Calculations on HgZnSTe in No. 160 with Stillinger-Weber (force field) yield an arithmetic mean of the Voigt and Reuss shear moduli of 23.78 GPa, a VRH Young's modulus of 63.54 GPa, an elastic stiffness constant C$_{11}$ of 99.58 GPa, an elastic stiffness constant C$_{12}$ of 49.73 GPa, an elastic stiffness constant C$_{13}$ of 45.18 GPa and an elastic stiffness constant C$_{33}$ of 102.0 GPa. With LAK, we obtain for beta-mercury sulfide an arithmetic mean of the Voigt and Reuss shear moduli of 15.05 GPa, a VRH Young's modulus of 41.24 GPa, an elastic stiffness constant C$_{11}$ of 63.18 GPa, an elastic stiffness constant C$_{12}$ of 47.63 GPa, an elastic stiffness constant C$_{44}$ of 23.37 GPa and a Poisson's ratio (Hill) of 0.370. Experimentally, it has a C11 of 81.3 GPa (cubic), a C12 of 62.2 GPa (cubic) and a C44 of 26.4 GPa (cubic). Calculations on ZrMoPt$_4$Si$_6$ in No. 6 with PET-OMat-S (machine-learned potential) yield an arithmetic mean of the Voigt and Reuss shear moduli of 72.28 GPa and a VRH Young's modulus of 188.3 GPa. Calculations on Sr$_2$ZrNbO$_6$ in No. 123 with SevenNet-0 (machine-learned potential) yield an arithmetic mean of the Voigt and Reuss shear moduli of 71.48 GPa, a VRH Young's modulus of 186.2 GPa, a Poisson's ratio (Hill) of 0.302, a longitudinal wave velocity of the polycrystalline aggregate of 6.898 km s⁻¹, a transverse elastic wave velocity in the polycrystal of 3.671 km s⁻¹ and a Debye temperature from elastic constants of 503.6 K.